Computed values

Compound	Symmetry	Case	Method	Remark	Substitution energy E_sub [eV]
Ti3Sn	Pm-3m	silicon on the titanium site, sublattice concentration 1/24	LDA	doubtful: it includes the strain energy of another functional's geometry	-0.52